According to harmonic transition-state theory on RPBE//rev-vdW-DF2, the reaction MoH2Cp2* → MoH2(cyclo[CCHCHCHCH])(Cp)* + H* on Mo/Si-terminated tetragonal MoSi2(110) (remark: an adsorbate's ring lies on the surface, and has nearly left its metal) has a log10 of the backward rate constant in site⁻¹ s⁻¹ at 300 °C and unit coverages of 2.5.
According to DD-PBE0 on HSE06 geometries, the Si–Ti complex (Si_C–Ti_Si) in 4H-carborundum (4H polytype, charge -1, spin 1/2, on the quasi-cubic site of C and the quasi-cubic site of Si, about Cs symmetry, nucleus: Ti with 4 C at 1.98 to 2.36 Å and 3 Si at 2.35 to 2.64 Å, part of the defect and with the most spin) (remark: not checked against measurements) has an e²qQ/h of ⁴⁷Ti of -11.2 MHz.
At the DFT (r2SCAN) level, the 12 O atoms (those within 4 Å of the defect) at an O vacancy holding one H (charge +1; as H on metal; the missing O was bonded to 1 Ga and 3 Zn; nearest metals Zn at 1.9 Å, Zn at 1.9 Å, Ga at 2.4 Å, Zn at 3.0 Å and Ga at 3.4 Å) in amorphous In-Ga-Zn oxide (In:Ga:Zn = 1:3:2) (remark: not checked against measurements; a learned potential made the glass; without the cell's charged background, about 0.2 eV higher per unit of positive charge) shows a mean initial-state chemical shift in O 1s binding energy with respect to the same sites in the defect-free host of 0.00 eV.
At the hybrid DFT (HSE06) level, a Co dopant on an Al site (Co_Al) in wurtzite aluminium nitride (charge 0, spin 2, about Cs symmetry, nucleus: Al with 4 N at 1.88 to 1.90 Å, 3.13 Å from the atom with the most spin, mean of 2 alike) shows an aluminum-27 nuclear quadrupole coupling eQV_zz/h of 1.57 MHz, an EFG asymmetry parameter η of 0.67, an integrated spin magnetization in the atom's Voronoi volume of 0.007 electrons, a spin-up minus spin-down p occupation in the atom's PAW sphere of 0.001 electrons and a d-projected spin magnetization within the atom's PAW sphere of 0.003 electrons.
According to DFT (PBEsol), a lone Au adatom at a square-microfaceted A step on Rh(111) has an E(step foot) − E(terrace) of -0.810 eV.
At the r2SCAN+rVV10 level, the etch step SOCl2(g) → 2 Cl (each on 1 In) + SO (on 1 In and 1 P) (SOCl2 breaking its S-Cl bond) on pristine InP(110) surface (1.47 nm² cell) shows a ZPVE correction to the activation barrier from the adsorbed state of -0.02 eV, a zero-point vibrational energy correction to the TS energy, with separated reactants as the zero of energy of -0.01 eV, a zero-point correction to the adsorption energy before reaction of 0.01 eV and a ΔZPE of reaction (separated reactants → product) of -0.02 eV.
According to r2SCAN on r2SCAN+rVV10 geometries, the adsorbed product of the step O-SnMe(NMe2)2* + O3 → O-Sn(NMe2)2(OOOMe)* (earlier: SnMe(NMe2)3 binds at O-H and loses NMe2 as HNMe2) on α-cristobalite SiO2(101) surface with 4.9 single silanol groups per nm² (coverage 0.61 per nm²) (remark: the product may have lower forms) has a vacuum level with the adsorbate relative to that of the adsorbate-free surface of -0.58 eV.
At the HSE06-D3(BJ)//r2SCAN+rVV10 level, the reaction GeH3CH3(g) → GeH2CH3* + H* (dissociative adsorption; GeH2CH3 goes to the Ge rest atom and H to the Ge adatom) at an adatom and the nearest rest atom (bare Ge and bare Ge) on clean Ge(111)-2×2 adatom surface (1.66 nm² cell) (remark: r2SCAN+rVV10 missed its lab check on barriers; a lower path may exist) shows an activation energy from the adsorbed state of 0.77 eV, an E_TS − E(separated reactants) of 0.33 eV, a backward reaction barrier of 1.66 eV and an energetic span of the reaction path (largest rise from any state to a later one) of 0.77 eV.
At the PW6B95-D3(BJ)//ωB97X-D3(BJ) level, the RC for the gas-phase protolysis RuOF4 + HN(CH3)2 → RuO(N(CH3)2)F3 + HF (singlet) (remark: not checked against measurements) shows an enthalpy change from the free reactants at 298 K of -121.5 kJ/mol.
According to binary-encounter-Bethe (BEB) theory on G0W0 levels//ωB97X-D3(BJ), gaseous GaCl2(PH3) (name: dichloro(phosphine)gallium) (remark: not checked against measurements) has a rate coefficient for ionization by electron impact (Maxwell–Boltzmann distribution, k_BT_e = 2 eV) of 5.7e-16 m³/s, a rate coefficient for ionization by electron impact (Maxwell–Boltzmann distribution, k_BT_e = 3 eV) of 4.2e-15 m³/s, a rate coefficient for ionization by electron impact (Maxwell–Boltzmann distribution, k_BT_e = 5 eV) of 2.5e-14 m³/s and a rate coefficient for ionization by electron impact (Maxwell–Boltzmann distribution, k_BT_e = 10 eV) of 1.2e-13 m³/s.
According to DFT (r2SCAN), an O atom (bonded to 3 In; 3.05 Å from the defect) at interstitial H (charge +1; as a hydroxyl; nearest metals Ga at 2.4 Å, In at 2.6 Å, In at 2.7 Å, In at 3.4 Å and In at 3.6 Å) in amorphous oxide of In and Ga in the atomic ratio 3:1 (remark: not checked against measurements; a learned potential made the glass; without the cell's charged background, about 0.2 eV higher per unit of positive charge; with the core hole its sign may differ) has an initial-state O 1s core-level binding energy shift relative to the O average in the defect-free film of -0.27 eV and an initial-state chemical shift of the O 1s XPS binding energy from the same atom's defect-free value of 0.09 eV.
At the r2SCAN with semicore states level, an O atom (bonded to 4 Ga at 1.89 to 2.12 Å) in amorphous phase of In-Ga-Zn-O with 1:4:1 cation stoichiometry (defect-free, quenched sample 8) (remark: such values missed their lab check; a learned potential made the glass) shows a C_Q(¹⁷O) of 1.87 MHz.
According to DFT (PBEsol), Al/F co-substituted polar orthorhombic Hf0.5Zr0.5O2, Al at 6.25% of the cation sublattice and F at 3.12% of the anion sublattice (stress-free, one quasi-random Hf15Zr15Al2O62F2 cell, single domain, axis 1 the long one and 3 along the polarization as counted from fluorite) (remark: not checked against measurements) has a 33 component of the piezoelectric strain tensor d of -1.8 pm/V, a 31 component of the piezoelectric strain tensor d of -4.8 pm/V, a 32 component of the piezoelectric strain tensor d of -2.2 pm/V, a 15 component of the piezoelectric strain tensor d of -5.1 pm/V, a 24 component of the piezoelectric strain tensor d of 8.0 pm/V and an effective piezoelectric coefficient d33,f of a clamped film along c of -3.85 pm/V.
According to TASK on r2SCAN geometries, the 4H polytype of SiC (P6₃mc) in which sulfur occupies 1.56% of the carbon sites (7.6×10²⁰ dopants per cm³) (periodic array of neutral dopants, site beside 4 Si (hexagonal), at the undoped r2SCAN lattice, site symmetry m, no spin-orbit coupling) (remark: not checked against measurements; another form is close in energy, and other methods may prefer it) has a calculated mean energy of the in-gap impurity band above the valence band maximum of 2.24 eV, a calculated low-energy edge of the impurity band in the forbidden gap, measured from the VB top of 1.93 eV, a calculated highest energy of the in-gap dopant band relative to the VB edge of 2.37 eV, a proportion of in-gap impurity band states occupied by electrons of 100 %, a S contribution to the impurity band in the band gap of 2 % and a degree of localisation of the in-gap impurity band on the atoms neighbouring S of 25 %.
According to HISS, interstitial H near the interface of Si2N2O on Si(001) (5.6 Å into the Si from interface 1, bonded to 2 Si at charge +1, bonded to 1 Si at charge -1) (remark: one site in one model; a metastable level in HSE06; its depth differs with its charge; the same calculation in HSE06 missed its lab check) has a Fermi energy relative to the Si VBM at which charge states 0 and -1 are equally stable of 0.97 eV.
According to r2SCAN+rVV10, the etch step (*Ge)GeCl3 + *Si-Cl → *Ge-*Si + GeCl4(g), where the two that stay were already bonded before the step (GeCl4 leaving, with a neighbour's Cl; once the site has reacted with 2 HCl) on Cl-terminated Si0.5Ge0.5(100)-(2×1) with one Cl per dimer atom (at the Ge that starts bonded to Cl at 2.15, Cl at 2.15, Cl at 2.16 and Ge at 2.49 Å, whose 2.49 Å bond breaks, 1.22 nm² cell) (remark: includes the strain of a crowded layer; its k-points omit Γ, so the gap may be too wide; may include the relief of strain in an etched pit; one random arrangement of the alloy) has a vacuum-referenced energy of the slab's highest occupied state after reaction and desorption of any volatile product of -5.95 eV and a lowest unoccupied eigenvalue of the reacted slab, referenced to the vacuum level, with no gas-phase products present of -5.06 eV.
According to binary-encounter-Bethe (BEB) theory on G0W0 levels//ωB97X-D3(BJ), gaseous MnCp(CO)2(OH2) (name: aquadicarbonyl(cyclopentadienyl)manganese) (remark: not checked against measurements) has a σ_ion (total, electron impact, 50 eV) of 23.5 Å², a σ_ion (total, electron impact, 70 eV) of 25.4 Å², a σ_ion (total, electron impact, 100 eV) of 25.4 Å², a σ_ion (total, electron impact, 200 eV) of 21.2 Å², a σ_ion (total, electron impact, 500 eV) of 13.0 Å² and a σ_ion (total, electron impact, 1000 eV) of 8.06 Å².
According to DD-PBE0 on HSE06 geometries, the Sn–Ti complex (Sn_Hf–Ti_Hf) in monoclinic hafnium(IV) oxide (P21/c) (charge -1, spin 1/2, about C1 symmetry, nucleus: Sn with 6 O at 2.02 to 2.20 Å, part of the defect, 3.18 Å from the atom with the most spin) has an integrated spin magnetization in the atom's Voronoi volume of 0.004 electrons.
At the binary-encounter-Bethe (BEB) theory on G0W0 levels//ωB97X-D3(BJ) level, gaseous SiCl2(NH2)2 (name: diaminodichlorosilane) (remark: this method missed its lab check) shows a peak value of the total electron ionisation cross-section Q_ion of 15.0 Å².
At the DFT (r2SCAN) level, an O atom (bonded to 1 In, 1 Ga and 2 Zn; 2.95 Å from the defect) at an O vacancy holding two H (charge 0; as two H on metals; the missing O was bonded to 3 In and 1 Zn; nearest metals In at 2.0 Å, Zn at 2.1 Å, In at 2.2 Å, In at 2.3 Å and Zn at 3.6 Å) in amorphous phase of In-Ga-Zn-O with 2:1:2 cation stoichiometry (remark: not checked against measurements; a learned potential made the glass; with the core hole its sign may differ) shows an initial-state O 1s core-level binding energy shift relative to the O average in the defect-free film of 0.31 eV and an initial-state chemical shift of the O 1s XPS binding energy from the same atom's defect-free value of -0.12 eV.
At the r2SCAN+rVV10 level, an unsupported (011) nanosheet comprising 8 cationic layers of orthorhombic Pca21-Hf0.5Zr0.5O2 (polar axis c, Hf and Zr in alternate planes, with 2 × (F⁻ added on the positive face and O replaced by F on the negative face) per 37 Å² cell) (remark: not checked against measurements; it may have no barrier to the lower form; only metastable) shows a polar displacement at the film centre normalised to bulk, projected on the bulk polarisation direction of 192 %, an absolute in-plane polar displacement of the cations with respect to the anions at mid-film of 0.382 angstrom and a surface-normal component of the polar displacement at mid-thickness (cations vs. anions, toward the positive face) of 0.400 angstrom.
According to hybrid DFT (HSE06), the Ca–Fe complex (Ca_Ga–Fe_Ga) in monoclinic gallium sesquioxide (charge +1, spin 3/2, on the Ga site with 6 O at a mean 2.00 Å and the Ga site with 6 O at a mean 2.00 Å, about C1 symmetry, nucleus: O with 1 Fe at 1.91 Å and 3 Ga at 1.91 to 2.25 Å, 1.91 Å from the atom with the most spin) (remark: the ground state is unsure) has an a_iso(¹⁷O) of -1.81 MHz, an A_dip(¹⁷O) (A∥ = A_iso + 2A_dip) of 5.74 MHz, an electric quadrupole interaction constant eQV_zz/h of O-17 of -5.94 MHz, an EFG asymmetry parameter η of 0.61, an integrated spin magnetization in the atom's Voronoi volume of -0.085 electrons and a spin-up minus spin-down p occupation in the atom's PAW sphere of -0.079 electrons.
At the DFT (r2SCAN) level, a Li dopant on a Si site (Li_Si) in tetragonal ZrSiO4 (zirconium(IV) silicate) (I41/amd) (remark: this charge state isn't settled) shows a closest lithium–oxygen distance, charge state 0 of 1.75 angstrom, a Li displacement from the ideal lattice site, charge state 0 of 1.66 angstrom, a closest lithium–oxygen distance, charge state -2 of 1.78 angstrom, a Li displacement from the ideal lattice site, charge state -2 of 0.04 angstrom, a closest lithium–oxygen distance, charge state -3 of 1.78 angstrom and a Li displacement from the ideal lattice site, charge state -3 of 0.02 angstrom.
According to DFT (PBEsol), the band of the bend of OH bonded to two Zn (the higher in wavenumber of 2 such; one mode per cell) at the reacting site after the step O-H* + O-AlMe2* → (O)2AlMe* + CH4 (earlier: AlMe3 monomer binds at O-H and loses Me as CH4) on amorphous InGaZnO4 with 6.9 OH/nm² (1.2 nm² cell) (remark: not checked against measurements; one small patch, and a learned potential made the glass; another conformer than in r2SCAN+rVV10; the product may have lower forms; rough, from few k-points) has an absolute IR intensity A per cell (E ∥ surface, both directions summed) of 130 km/mol.